SevenNet-0 (machine-learned potential) gives ReRh2 (Cmcm) (+1% biaxial strain in the (010) plane) a volume of 15 Å³ per atom.

SG4 gives LaCoNiGa5 (Imm2) a volume of 16 Å³ per atom.